Simulation summary

Hf4BC3 in Pm-3m was studied in DFT (PBEsol), where its density of states within about 0.2 eV of the Fermi level equals 0.254 states/eV per atom, its shear modulus (Hill average) equals 163.4 GPa, its Young's modulus (Hill average) equals 397.9 GPa, its elastic constant C11 equals 499.5 GPa, its elastic constant C12 equals 102.3 GPa and its elastic constant C44 equals 143.4 GPa.
CoRu3MoTi3 in P4mm was studied in hybrid DFT (HSE06), where its density of states within about 0.2 eV of the Fermi level equals 0.287 states/eV per atom, its spin polarisation near the Fermi level equals 9.39 % and its largest spin moment on one atom equals 1.974 μB.
Within hybrid DFT (HSE06), Sc4SbTe3 in Pmm2 (remark: doubtful: the k-mesh, or the interpolation on it, may be too coarse) is found to have a density of states within about 0.2 eV of the Fermi level of 0.353 states/eV per atom.
Within DFT (LDA), Pt2Nb in Fd-3m is found to have a density of states within about 0.2 eV of the Fermi level of 1.131 states/eV per atom.
Zn4PdU in F-43m was studied in vdW-DF-cx, where its density of states within about 0.2 eV of the Fermi level equals 1.489 states/eV per atom, its spin polarisation near the Fermi level equals 58.47 % and its largest spin moment on one atom equals 2.505 μB.
Within rev-vdW-DF2+U, TaFeSr2O6 in P4/mmm is found to have a density of states within about 0.2 eV of the Fermi level of 0.033 states/eV per atom, a spin polarisation near the Fermi level of -5.17 % and a largest spin moment on one atom of 4.295 μB.
Within DFT (LDA), InFe2 in P-3m1 is found to have a density of states within about 0.2 eV of the Fermi level of 0.635 states/eV per atom, a mean Fermi velocity of 4.157 10⁵ m/s, a spin polarisation near the Fermi level of -36.27 % and a largest spin moment on one atom of 2.178 μB.
Within DFT (r2SCAN), PtCoLaSi2 in P4/nmm (constrained to the LaIrPtSi2 lattice) is found to have a density of states within about 0.2 eV of the Fermi level of 0.506 states/eV per atom, a spin polarisation near the Fermi level of 2.22 %, a shear modulus (Hill average) of 55.21 GPa, a Young's modulus (Hill average) of 142.1 GPa, an elastic constant C11 of 206.4 GPa and an elastic constant C12 of 55.73 GPa.
Within DFT (LDA), Pt2B in Pnnm (at p = 8 GPa) is found to have a density of states within about 0.2 eV of the Fermi level of 0.246 states/eV per atom.
Ga3Ag4CdSr2 in P-4m2 was studied in vdW-DF2, where its density of states within about 0.2 eV of the Fermi level equals 0.529 states/eV per atom.
Cs2CuNiCl6 in P-3m1 was studied in DFT (PBEsol) (remark: doubtful: the cell isn't fully relaxed), where its density of states within about 0.2 eV of the Fermi level equals 0.628 states/eV per atom, its spin polarisation near the Fermi level equals -60.74 % and its largest spin moment on one atom equals 1.464 μB.
Within TM, Ni4Mn2NbTa in P4/mmm is found to have a density of states within about 0.2 eV of the Fermi level of 0.695 states/eV per atom, a spin polarisation near the Fermi level of -42.79 % and a largest spin moment on one atom of 2.514 μB.
Within DFT (LDA), In3S4 in P-43m is found to have a density of states within about 0.2 eV of the Fermi level of 0.319 states/eV per atom and an energy relative to the Fd-3m structure of 84.90 meV/atom.
FePdMn2N in P4/mmm was studied in optB88-vdW+SOC, where its density of states within about 0.2 eV of the Fermi level equals 1.079 states/eV per atom, its largest spin moment on one atom equals 2.692 μB and its largest orbital moment on one atom, in size equals 0.049 μB.
ZnFe2Sc2 in Immm was studied in PBEsol+SOC, where its density of states within about 0.2 eV of the Fermi level equals 1.030 states/eV per atom, its largest spin moment on one atom equals 1.244 μB and its largest orbital moment on one atom, in size equals 0.044 μB.
Within WC, Ga2Sc6N in Fm-3m is found to have a density of states within about 0.2 eV of the Fermi level of 0.866 states/eV per atom.